With r2SCAN, we obtain for lead orthoarsenate [C2, no. 5] an E_form of -1.5 eV per atom. When Pb3(AsO4)2 (P21/c) is measured, the formation enthalpy is -1780.2 kJ/mol (298 K).
With r2SCAN+rVV10, we obtain for NaYMgCl6 [C2, no. 5] an E_form of -2.4 eV per atom.